am-InGaZnO4, Ga atom (bonded to 4 O; 3.66 Å from the defect) at an O vacancy (charge 0; the missing O was bonded to 2 In and 1 Ga; nearest metals In at 1.4 Å, Ga at 1.7 Å, In at 2.2 Å, Ga at 3.7 Å and Ga at 3.7 Å)
functional: LAK on r²SCAN geometries
remark: such values missed their lab check; a learned potential made the glass
quadrupole coupling C_Q of ⁷¹Ga: 10.2 MHz